Simulation summary

When La₆RuRhPt₂ in R3 is calculated with r2SCAN, the La 5d partial density of states at the Fermi level per eV per La atom is 0.71, the La 4f partial density of states at the Fermi level per eV per La atom is 0.078, the Ru 4d partial density of states at the Fermi level per eV per Ru atom is 0.22, the Rh 4d partial density of states at the Fermi level per eV per Rh atom is 0.16 and the Pt 5d partial density of states at the Fermi level per eV per Pt atom is 0.094. When Sr₂MgPd₃Al₄ in P4̄m2 is calculated with r2SCAN, the Sr 4d partial density of states at the Fermi level per eV per Sr atom is 0.67, the Pd 4d partial density of states at the Fermi level per eV per Pd atom is 0.25 and the Al 3p partial density of states at the Fermi level per eV per Al atom is 0.84. When SrMg₁₁Al in C2/m is calculated with r2SCAN, the Sr 4d partial density of states at the Fermi level per eV per Sr atom is 0.95 and the Al 3p partial density of states at the Fermi level per eV per Al atom is 0.44. When Y2Pd3AgGa4 in P-4m2 is calculated with r2SCAN, the Y 4d partial density of states at the Fermi level per eV per Y atom is 0.87, the Pd 4d partial density of states at the Fermi level per eV per Pd atom is 0.24, the Ag 4d partial density of states at the Fermi level per eV per Ag atom is 0.096, the Ga 4s partial density of states at the Fermi level per eV per Ga atom is 0.038 and the Ga 4p partial density of states at the Fermi level per eV per Ga atom is 0.55. When Ti₆Ir₇Ga₁₆ in Fm3̄m is calculated with r2SCAN, the Ti 3d partial density of states at the Fermi level per eV per Ti atom is 0.92, the Ir 5d partial density of states at the Fermi level per eV per Ir atom is 0.34, the Ga 4s partial density of states at the Fermi level per eV per Ga atom is 0.014 and the Ga 4p partial density of states at the Fermi level per eV per Ga atom is 0.19. When La4YAg5 in P4/mmm is calculated with r2SCAN, the La 5d partial density of states at the Fermi level per eV per La atom is 1.09, the La 4f partial density of states at the Fermi level per eV per La atom is 0.11, the Y 4d partial density of states at the Fermi level per eV per Y atom is 0.80 and the Ag 4d partial density of states at the Fermi level per eV per Ag atom is 0.063. When MoRu₃ in Imm2 is calculated with r2SCAN, the Mo 4d partial density of states at the Fermi level per eV per Mo atom is 0.91 and the Ru 4d partial density of states at the Fermi level per eV per Ru atom is 0.70. We ran r2SCAN on Ba₈PtAu₂ in C2/m and found that its Ba 5d partial density of states at the Fermi level per eV per Ba atom is 1.06, its Pt 5d partial density of states at the Fermi level per eV per Pt atom is 0.059 and its Au 5d partial density of states at the Fermi level per eV per Au atom is 0.036. We ran r2SCAN on AgZnAl₂ in R3̄m and found that its Ag 4d partial density of states at the Fermi level per eV per Ag atom is 0.051, its Zn 3d partial density of states at the Fermi level per eV per Zn atom is 0.010 and its Al 3p partial density of states at the Fermi level per eV per Al atom is 0.24. When Sc3Cu4Sn2 in P-62m is calculated with r2SCAN, the Sc 3d partial density of states at the Fermi level per eV per Sc atom is 1.05, the Cu 3d partial density of states at the Fermi level per eV per Cu atom is 0.16, the Sn 5s partial density of states at the Fermi level per eV per Sn atom is 0.015 and the Sn 5p partial density of states at the Fermi level per eV per Sn atom is 0.33. We ran r2SCAN on SrPd₂Sn₂ in P2₁/m and found that its Sr 4d partial density of states at the Fermi level per eV per Sr atom is 0.45, its Pd 4d partial density of states at the Fermi level per eV per Pd atom is 0.26, its Sn 5s partial density of states at the Fermi level per eV per Sn atom is 0.059 and its Sn 5p partial density of states at the Fermi level per eV per Sn atom is 0.57. We ran r2SCAN on Ga4As3N in P-43m and found that its Ga 4s partial density of states at the Fermi level per eV per Ga atom is 0.006, its Ga 4p partial density of states at the Fermi level per eV per Ga atom is 0.014, its As 4s partial density of states at the Fermi level per eV per As atom is 0.00, its As 4p partial density of states at the Fermi level per eV per As atom is 0.084 and its N 2p partial density of states at the Fermi level per eV per N atom is 0.037. When CaLaY₂Bi₄ in P2/m is calculated with r2SCAN+rVV10, the Ca 3d partial density of states at the Fermi level per eV per Ca atom is 0.24, the La 5d partial density of states at the Fermi level per eV per La atom is 0.25, the La 4f partial density of states at the Fermi level per eV per La atom is 0.073, the Y 4d partial density of states at the Fermi level per eV per Y atom is 0.18, the Bi 6s partial density of states at the Fermi level per eV per Bi atom is 0.003 and the Bi 6p partial density of states at the Fermi level per eV per Bi atom is 0.52. When Hf₅FeSn₃ in P6₃/mcm is calculated with r2SCAN, the Hf 5d partial density of states at the Fermi level per eV per Hf atom is 0.80, the Fe 3d partial density of states at the Fermi level per eV per Fe atom is 0.38, the Sn 5s partial density of states at the Fermi level per eV per Sn atom is 0.009 and the Sn 5p partial density of states at the Fermi level per eV per Sn atom is 0.11. We ran r2SCAN on HoNiP in P6₃/mmc and found that its Ho 5d partial density of states at the Fermi level per eV per Ho atom is 0.63, its Ni 3d partial density of states at the Fermi level per eV per Ni atom is 0.35 and its P 3p partial density of states at the Fermi level per eV per P atom is 0.17. When MnRhTeO₆ in P3̄1c is calculated with r2SCAN+U, the Mn 3d partial density of states at the Fermi level per eV per Mn atom is 0.34, the Rh 4d partial density of states at the Fermi level per eV per Rh atom is 1.32, the Te 5s partial density of states at the Fermi level per eV per Te atom is 0.009, the Te 5p partial density of states at the Fermi level per eV per Te atom is 0.034 and the O 2p partial density of states at the Fermi level per eV per O atom is 0.21. When La₄PdGa₁₂ in Im3̄m is calculated with r2SCAN, the La 5d partial density of states at the Fermi level per eV per La atom is 0.29, the La 4f partial density of states at the Fermi level per eV per La atom is 0.078, the Pd 4d partial density of states at the Fermi level per eV per Pd atom is 0.089, the Ga 4s partial density of states at the Fermi level per eV per Ga atom is 0.047 and the Ga 4p partial density of states at the Fermi level per eV per Ga atom is 0.18. We ran r2SCAN on Y₃ZnAl₂ in P4/mmm and found that its Y 4d partial density of states at the Fermi level per eV per Y atom is 0.68, its Zn 3d partial density of states at the Fermi level per eV per Zn atom is 0.016 and its Al 3p partial density of states at the Fermi level per eV per Al atom is 0.17. We ran r2SCAN on Ta3Rh2Pt3 in Immm and found that its Ta 5d partial density of states at the Fermi level per eV per Ta atom is 0.73, its Rh 4d partial density of states at the Fermi level per eV per Rh atom is 0.50 and its Pt 5d partial density of states at the Fermi level per eV per Pt atom is 0.35. We ran r2SCAN on MgAg₂Cd in Fm3̄m and found that its Ag 4d partial density of states at the Fermi level per eV per Ag atom is 0.026 and its Cd 4d partial density of states at the Fermi level per eV per Cd atom is 0.005. We ran r2SCAN on CaY₃Au₄ in R3̄m and found that its Ca 3d partial density of states at the Fermi level per eV per Ca atom is 0.36, its Y 4d partial density of states at the Fermi level per eV per Y atom is 0.69 and its Au 5d partial density of states at the Fermi level per eV per Au atom is 0.074. When TiMnPd₂ in I4/mmm is calculated with r2SCAN, the Ti 3d partial density of states at the Fermi level per eV per Ti atom is 0.83, the Mn 3d partial density of states at the Fermi level per eV per Mn atom is 0.33 and the Pd 4d partial density of states at the Fermi level per eV per Pd atom is 0.14. When uranium borocarbide (UBC) in Cmcm is calculated with r2SCAN, the U 6d partial density of states at the Fermi level per eV per U atom is 0.20, the U 5f partial density of states at the Fermi level per eV per U atom is 1.85, the B 2p partial density of states at the Fermi level per eV per B atom is 0.060 and the C 2p partial density of states at the Fermi level per eV per C atom is 0.035. We ran r2SCAN on Ca₂MnPd₄As₃ in P4̄m2 and found that its Ca 3d partial density of states at the Fermi level per eV per Ca atom is 0.32, its Mn 3d partial density of states at the Fermi level per eV per Mn atom is 0.24, its Pd 4d partial density of states at the Fermi level per eV per Pd atom is 0.40, its As 4s partial density of states at the Fermi level per eV per As atom is 0.040 and its As 4p partial density of states at the Fermi level per eV per As atom is 0.57.